{"formula": "Pt2SSe3", "case": "2D sheet", "xc": "TM", "CBM depth below vacuum [eV]": 4.35}
{"formula": "Ga5As4Sb", "sg": "I-4m2, no. 119", "case": "(100) surface, 4.1 Å thick film", "xc": "DFT (PBEsol)", "IP [eV]": 4.82}
{"formula": "GaAl2AsSb2", "sg": "I-4m2", "case": "(100) surface, 4.2 Å film", "xc": "HISS", "CBM depth below vacuum [eV]": 3.53}
{"formula": "half-Heusler ErAuSn", "sg": "F-43m", "xc": "DFT (LDA)", "electronic density of states near the Fermi level (within about 0.2 eV) [states/eV per atom]": 6.110, "mean Fermi speed [10⁵ m/s]": 0.403, "near-EF spin polarization [%]": -93.86, "largest local spin magnetic moment μ_spin [Bohr magnetons]": 2.511}
{"formula": "TiWMn4", "sg": "F-43m, no. 216", "case": "Va_Ti^0 defect, 24-atom supercell, referenced to the pure elements", "xc": "MS-B86bl", "remark": "doubtful: it includes the strain energy of another functional's geometry", "E_form [eV]": 3.87}
{"formula": "NaCoNi2O6", "sg": "C2/m, no. 12", "case": "Va_O^0 defect (site 2 of 2), 30-atom supercell, referenced to the pure elements", "xc": "hybrid DFT (HSE06)", "E_form [eV]": 2.22}
{"formula": "CoNi2InSb", "sg": "P-6m2, no. 187", "case": "(11-20) surface, 8.2 Å thick film", "xc": "hybrid DFT (HSE06)", "remark": "doubtful: it includes the strain energy of another functional's geometry", "γ_surf [J m-2]": 0.35}
{"formula": "Ti5NbAl6", "sg": "Immm, no. 71", "case": "(001) surface, 11.9 Å thick film", "xc": "DFT (PBEsol)", "electronic density of states near the Fermi level (within about 0.2 eV) [states/eV per atom]": 0.802}
{"formula": "YTeBr", "sg": "Pmmn", "xc": "HSE03", "calculated energy gap [eV]": 1.87}
{"formula": "Hf2Ge3SiN8", "sg": "Cm, no. 8", "xc": "CAM-B3LYP", "calculated largest spacing between adjacent energy levels near the Fermi level [eV]": 5.337, "calculated E_gap (HOMO-LUMO) [eV]": 5.337}
{"formula": "RaSnF6", "sg": "R-3, no. 148", "case": "Va_F^0 defect, 24-atom supercell, referenced to the pure elements", "xc": "hybrid DFT (HSE06)", "E_form [eV]": 4.79}
{"formula": "ZrNbO4F", "sg": "P222_1, no. 17", "case": "S_O defect (next to 1 Nb), sublattice concentration 1/16", "xc": "optPBE-vdW", "remark": "doubtful: it includes the strain energy of another functional's geometry", "substitution energy [eV]": 3.50}